{"compound": "W2Mo2GeSi7", "space_group": "P4mm", "system": "neutral W-on-Mo antisite (next to 1 Ge and 9 Si), 48-atom cell, from the pure elements", "method": "r2SCAN+SOC", "remark": "doubtful: it includes the strain energy of another functional's geometry", "E_form [eV]": 0.57}
{"compound": "La₂Ni₂GeSi", "space_group": "#187", "system": "neutral vacancy on the nickel sublattice (V_Ni) (next to 3 Ge), 24-atom supercell, referenced to the pure elements", "method": "PET-OMat-S (machine-learned potential)", "E_form [eV]": 0.94}
{"compound": "InGa₄AsSb₄", "space_group": "#160", "method": "rMS-RPBEl", "DOS within ~0.4 eV of EF [states/eV per atom]": 0.052}
{"compound": "nickel chloride", "space_group": "#186", "method": "HSE06 hybrid DFT", "calculated max. energy gap near EF [eV]": 4.126, "calculated ε(lowest unoccupied) − ε(highest occupied) [eV]": 4.126, "max. atomic spin moment ms [Bohr magnetons]": 1.675, "measured": "NiCl2 (CdCl2 type, R-3m): ordered moment = 2.11 μB (for Ni); NiCl2 (phase not stated): band gap = 4.7 eV (charge-transfer gap)"}
{"compound": "Ga₇BAs₄Sb₄", "space_group": "#38", "method": "DFT (PBEsol)", "modulus of rigidity (Hill average) [GPa]": 39.42, "isotropic Young's modulus in the Voigt–Reuss–Hill (VRH) scheme [GPa]": 97.86, "Poisson's ratio (Voigt–Reuss–Hill average)": 0.241, "calculated Vickers hardness (empirical relation) [GPa]": 5.952}
{"compound": "gold aluminum sulfide AuAlS₂", "space_group": "#84", "system": "(101) face, 16.7 Å thick film", "method": "r2SCAN meta-GGA", "ionization potential [eV]": 6.50}
{"compound": "pyrite-type SnO2", "space_group": "Pa-3", "system": "Ni substituting for Sn, 1 in 16", "method": "N12", "energy of substitution [eV]": 4.65}
{"compound": "MgMnVP₂O₈F₂", "space_group": "#2", "system": "neutral vacancy on the phosphorus sublattice (v_P), supercell size: 30 atoms", "method": "r2SCAN meta-GGA", "remark": "doubtful: the result may have an error that comes from the set-up or the analysis", "max. atomic spin moment ms [Bohr magnetons]": 3.053}